First-principles data

KI₃Br₃ (space group No. 1)
functional: r2SCAN+rVV10
enthalpy of formation: -0.6 eV/atom